amorphous indium-zinc oxide (1:1 In:Zn), O atom (bonded to 3 In and 1 Zn at 1.98 to 2.33 Å), defect-free, quenched sample 3 / r2SCAN with semicore states (remark: such values missed their lab check; a learned potential made the glass) / C_Q (e²qQ/h) of ¹⁷O 3.07 MHz
missing oxygen atom in amorphous In-Ga-Zn oxide with In, Ga and Zn in the atomic ratio 4:1:1, 174-atom sample no. 2 / HISS + transition-state theory with r2SCAN prefactors (remark: a learned potential made the glass; not checked against measurements; corrected for the glass's own relaxation) / log10(D [cm²/s]) (q = +2, T = 100 °C) -22.8 / log10(D [cm²/s]) (q = +2, T = 200 °C) -18.2 / log10(D [cm²/s]) (q = +2, T = 300 °C) -15.2 / log10(D [cm²/s]) (q = +2, T = 400 °C) -13.2
OH-terminated amorphous SiO₂ (4.1 OH nm⁻²), full inhibitor layer of bis(dimethylamino)dimethylsilane (bound by SiMe2(NMe2)2 + H* → SiC4H12N* + C2H7N), 1.45 nm² cell, 2.1 molecules per nm² / HSE06-D3(BJ)//r2SCAN+rVV10 (remark: r2SCAN+rVV10 missed its lab check on layers' densities and losses; one patch of a glass that a learned potential made; the slab has a lower form) / mean ΔE_r per molecule -1.17 eV / reaction energy of putting back the most weakly held molecule -1.26 eV
cubic Ir [No. 225], Nᵢ diffusion, under 1 bar of N2, as if the solution stayed dilute and no compound formed / r2SCAN+rVV10 + harmonic transition-state theory on rescaled r2SCAN geometries and vibrations (remark: the same calculation in r2SCAN missed its lab check on diffusivities) / log₁₀ of the permeability Φ (atoms m⁻¹ s⁻¹) at 100 °C -51.9 / log₁₀ of the permeability Φ (atoms m⁻¹ s⁻¹) at 400 °C -20.6 / log₁₀ of the permeability Φ (atoms m⁻¹ s⁻¹) at 800 °C -6.1
layered hexagonal Al₀.₆₇Sc₀.₃₃N (layers constrained to be planar) co-doped with 4.17% Ca on the cation sublattice and 4.17% O on the anion sublattice, stress-free, one quasi-random Al30Sc16Ca2N46O2 cell / r2SCAN+rVV10 / unit-cell volume per cation site 22.32 Å^3 / unit-cell c/a ratio 1.259
P21/c Hf₀.₅Zr₀.₅O₂ with 12.5% of the cations replaced by Sb, charge-balanced by O vacancies at 3.12% site concentration, stress-free, one quasi-random Hf14Zr14Sb4O62 cell / r2SCAN+rVV10 / monoclinic angle β 98.6 degrees / unit-cell volume per cation site 35.51 Å^3
anatase TiO2 [I41/amd], interstitial Ga, in the lowest form on its migration path / DFT-PBEsol (remark: not checked against measurements) / relaxation volume of the defect with charge +3, electron chemical potential at the VBM 11.8 Å^3 / trace of the relaxation volume tensor for q = +3, E_F at the CBM 8.1 Å^3
solution-phase equilibrium C₄H₄O₆²⁻ + [Zn(H₂O)₆]²⁺ ⇌ [Zn(C₄H₄O₆)(H₂O)₅]⁰ + H₂O (solvent: water), ligand, in any protonation state: L-tartrate / PBE0-D3(BJ)/SMD//B3LYP-D4 with 12 explicit outer waters (remark: the same calculation in ωB97M-V/SMD missed its lab check; the method's mean absolute error on like measurements is 2.2 log units) / base-10 logarithm of the binding constant K at 25 °C 6.5
the reaction NH3* + Cl* → NH2* + HCl* on Mo(110) precovered with 8.9 Cl per nm², 1.12 nm² cell / harmonic transition-state theory on RPBE//rev-vdW-DF2 (remark: the barrier may be too high, as the path starts above the reactants' lowest state; the layer rearranges into a higher form than its reference, and a lower one may exist) / common logarithm of the rate constant of the back reaction in s⁻¹ per site, at 300 °C and unit coverages 5.0
aqueous conversion of [Ni(OH)3(H2O)3] (octahedral, doublet) to [Ni(OH)3(H2O)2] (square pyramidal, doublet), balanced by liquid water / ωB97M-V/SMD//B3LYP-D4 with no outer waters (remark: not checked against measurements) / standard-state Gibbs free energy change (25 °C) 3.4 kJ/mol
ZrO₂:Ce (Pca2₁, Ce on 9.38% of cation sites), stress-free, one quasi-random Zr29Ce3O64 cell, single domain, axis 1 the long one and 3 along the polarization as counted from fluorite / hybrid DFT (HSE06) (remark: not checked against measurements) / C44 84 GPa / C55 73 GPa / C66 110 GPa
a free-standing (110) film of 8 cation layers cut from polar orthorhombic (Pca21) Hf0.5Zr0.5O2, polar axis c, Hf and Zr in alternate planes, with 3 × (O replaced by NH) on each face per 37 Å² cell / r2SCAN on r2SCAN+rVV10 geometries (remark: not checked against measurements) / surface energy per unit area (mean of both faces, relative to the crystal and free NH3 and H2O at 0 K) 3.1 J/m^2 / total energy referenced to the monoclinic (P21/c) bulk crystal and isolated NH₃ and H₂O at T = 0 K 957.0 meV per cation / parent-crystal ΔE vs. bulk monoclinic (P21/c) 55.3 meV per cation / reaction energy ΔE per replacement of O with NH on the pristine film, consuming NH₃ and releasing H₂O (negative if favourable) 1.085 eV
cubic GaSb [No. 216], Al_Ga at the (111) intrinsic stacking fault, charge 0 / PBEsol on r2SCAN geometries (remark: not checked against measurements) / segregation energy at the site closest to the fault plane (negative = bound) -0.016 eV
a-Si₃N₄ with 4.3 NH₂/nm² and 4.3 NH/nm², reaction [C5H7O2]* + HfCp2Me2 → Me* + [C5H7O2]Hf(C5H5)2Me (HfCp2Me2 = bis(cyclopentadienyl)dimethylhafnium) at a full inhibitor layer of acetylacetone (enol) (bound by Hacac + NH2* → C5H7O2* + NH3; 3.4 per nm²), 1.16 nm² cell, gas at 10 Pa / transition-state theory on rev-vdW-DF2//r2SCAN+rVV10 (remark: not checked against measurements; from a constrained structure, not a true saddle; its edge-sharing tetrahedra may be unusually reactive; one patch of a glass that a learned potential made; the slab has a lower form; with estimated vibrations) / Arrhenius activation energy of the reaction from the adsorbed state at 250 °C 5.16 eV / log10(k/s⁻¹) from the adsorbed state at 250 °C -38.8 / log10 of the reaction probability at 250 °C -51.3
the reaction Ti(N(CH3)2)2(NH2)Cl2* → Ti(N(CH3)2)2(NH)Cl2* + H* on N/Ti-terminated TiN(100) / RPBE//rev-vdW-DF2 / activation energy from the adsorbed reactant 1.25 eV
cubic diamond (C), substitutional Se impurity / G0W0 from r2SCAN + r2SCAN relaxation energies (remark: an unsure finite-size correction; the host's gap may be too narrow; not converged with the cell's size; not checked against measurements) / (+1/+2) level relative to the valence band maximum 3.16 eV
NH₂⁻ formation via the gas-phase ion-pair process Ta(NH₂) + e → NH₂⁻ + Ta⁺ + e / B2GP-PLYP-D3(BJ)//ωB97X-D3(BJ) (remark: not checked against measurements; spin-contaminated; an atom's spin-orbit lowering may be too small) / E_th (thermochemical, 0 K) 10.87 eV
the Σ3 (22-1)/(001)[1-10] asymmetric tilt grain boundary in fcc Ag / r2SCAN + Landauer transport (remark: this method missed its lab check) / resistance-area product 0.124 fΩ m² / R̄ (incident from (221̄) grain) 11.0 % / R̄ (incident from (001) grain) 8.48 % / Landauer–Büttiker conductance per unit area 0.7841 ×10¹⁵ S/m²
Si-I, substitutional Zn impurity complexed with a substitutional B impurity, in its lowest form at each charge / hybrid DFT (HSE06) (remark: the pair may not be bound) / change in charged-state formation energy at E_F = VBM, q = -2, hydrostatic ΔV/V = -1.5% -123 meV / change in charged-state formation energy at E_F = VBM, q = -2, hydrostatic ΔV/V = +1.5% 111 meV / formation energy relative to the unstrained crystal at -2% biaxial strain in the (001) plane, most stable orientation, defect charge -2, Fermi energy at the valence band edge -438 meV / formation energy relative to the unstrained crystal at +2% biaxial strain in the (001) plane, most stable orientation, defect charge -2, Fermi energy at the valence band edge -180 meV / ΔE_form (-1% strain, uniaxial stress ∥ [110], q = -2, E_F at VBM, most stable orientation) -216 meV / ΔE_form (+1% strain, uniaxial stress ∥ [110], q = -2, E_F at VBM, most stable orientation) -49 meV
gas-phase reaction CHF3 → CF3 + H / r2SCAN+rVV10//PBE0-D3(BJ) (remark: not checked against measurements) / molar enthalpy of reaction at 298 K 419.5 kJ/mol
gaseous GeOF2, name: difluorooxogermanium / r2SCAN-D4//ωB97X-D3(BJ) (remark: not checked against measurements) / AIE 11.36 eV / vertical EA 1.14 eV / adiabatic EA 2.57 eV / negative-ion vertical detachment energy 3.66 eV
polar orthorhombic Hf₀.₅Zr₀.₅O₂ (space group Pca2_1) with 6.25% of the cations replaced by Ge and 6.25% by Ti, stress-free, one quasi-random Hf14Zr14Ge2Ti2O64 cell, single domain, axis 1 the long one and 3 along the polarization as counted from fluorite / DFT (LDA) (remark: not checked against measurements; functionals disagree widely) / 33 component of the piezoelectric stress tensor e -2.15 C m⁻²
an extra Cu atom in amorphous sp²-bonded BN, mean over cells' lowest sites / DD-PBE0 on r2SCAN geometries (remark: not checked against measurements; the glass is a bond-switching model; the guest binds to a flaw of the glass in some cells; a charge between them is left out, as it didn't stay on the guest) / (-1/+1) level relative to the valence band maximum 2.80 eV
amorphous oxide with a metal composition of In:Ga:Zn = 2:1:2, O atom (bonded to 1 In and 2 Zn; 2.90 Å from the defect) at interstitial H (charge -1; as H on metal; nearest metals Zn at 1.8 Å, In at 1.9 Å, Zn at 2.4 Å, In at 3.3 Å and Zn at 3.4 Å) / DFT (r2SCAN) (remark: not checked against measurements; a learned potential made the glass; usually not the lowest form at this charge; without the cell's charged background, about 0.2 eV higher per unit of positive charge; with the core hole its sign may differ) / initial-state ΔBE(O 1s) vs. the O mean in the defect-free film -0.12 eV / initial-state O 1s core-level binding energy shift relative to the same atom in the defect-free structure 0.02 eV
the gas-phase dissociation CFBrI → CFBr + I / PBE0-D3(BJ)//ωB97X-D3(BJ) (remark: not checked against measurements) / D_0 1.56 eV
monoclinic HfO₂, interstitial Ru atom, net spin 2 μB at charge +4 and 1 μB at charge +3 / DD-r2SCAN (remark: an unsure charge correction) / ΔQ in the one-dimensional configuration coordinate diagram (+4/+3) 2.23 amu^½ Å / largest single-atom relaxation between charge states +4 and +3 0.12 Å
a single Cu adatom on two layers of pseudomorphic Rh on Cu(111) / r2SCAN+rVV10 (remark: not checked against measurements; a lower route may have been missed; the adatom is partly embedded, or the surface buckles under it; probably depends on the cell's size; the slab's magnetism may be an artefact; the added element's arrangement is assumed) / activation energy for adatom hopping along the easiest direction 0.272 eV
O-site vacancy in 5:1 In:Zn amorphous oxide (cation atomic ratio), 174-atom sample no. 2, Fermi level at the conduction band minimum, against ½O2 / DFT (r2SCAN) (remark: a learned potential made the glass; not checked against measurements) / formation energy of the most favorable site in the +2 charge state 1.03 eV / formation energy of the most favorable site in the 0 charge state 2.21 eV
sinoite (Si₂N₂O), interstitial H atom complexed with an interstitial H atom, charge 0, Cs symmetry, atom: the other of the defect's two H, with 1 H as neighbours / DFT (r2SCAN) / largest principal self-force constant with all other atoms frozen 37.5 eV/Å² / middle eigenvalue of the on-site force-constant matrix with all other atoms held fixed 1.01 eV/Å² / smallest eigenvalue of the on-site force-constant matrix with all other atoms held fixed 0.98 eV/Å² / E_ZP(H) − E_ZP(D) in the harmonic approximation 60 meV
pristine W(110), reaction [C5H14NSi]* + SiH2(NEt2)2 → NEt2* + [C5H14NSi]SiH2(NEt2)* (SiH2(NEt2)2 = bis(diethylamino)silane) at a full inhibitor layer of (dimethylamino)trimethylsilane (bound by SiMe3(NMe2) → SiC5H14N* + ½ H2; 2.0 per nm²), 1.48 nm² cell, gas at 10 Pa / transition-state theory on optB88-vdW//r2SCAN+rVV10 (remark: not checked against measurements; from a constrained structure, not a true saddle; the final products' energy is unknown; with estimated vibrations) / log₁₀ of the net reaction rate per surface site (s⁻¹) at 150 °C, side reactions ignored -42.2 / log₁₀ of the net reaction rate per surface site (s⁻¹) at 250 °C, side reactions ignored -34.8 / log₁₀ of the net reaction rate per surface site (s⁻¹) at 350 °C, side reactions ignored -29.8
the gas-phase dissociative electron attachment e⁻ + GaH2Et → GaHEt⁻ + H / PBE0-D3(BJ)//ωB97X-D3(BJ) (remark: not checked against measurements) / E_th (thermochemical, 0 K) 2.27 eV
monoclinic ZrO2 [P21/c], N on O's site next to interstitial H, charge +2, on the O site with 3 Zr at 2.05 to 2.16 Å, atom: Zr with 6 O at 2.10 to 2.23 Å and 1 N at 2.30 Å, 2.3 Å from the defect / HSE06 ΔSCF on r2SCAN geometries (remark: such values missed their lab check, which had only other elements) / ΔBE(Zr 3d) vs. defect-free bulk 0.30 eV